formula  case  method  remark  log10 k_ads→TS (k in s⁻¹) at 100 °C  log10 k_ads→TS (k in s⁻¹) at 200 °C  log10 k_ads→TS (k in s⁻¹) at 300 °C  log10 k_ads→TS (k in s⁻¹) at 400 °C
α-cristobalite SiO2(101) terminated by 4.9 non-geminal single silanol groups per nm²  reaction O-Co(C5H5)* + NH3 → O-Co(NH2)* + CpH (co-reactant's ligand exchange; following O-H* + CoCp2 → O-Co(C5H5)* + CpH; the grafted Co is bonded to one O and one OH of the surface), periodic surface cell, 1.63 nm²  transition-state theory on RPBE//r²SCAN+rVV10  r2SCAN+rVV10 missed its lab check on barriers; a spin crossing wasn't calculated; the reference surface isn't in its lowest form  -12.0  -7.1  -3.9  -1.6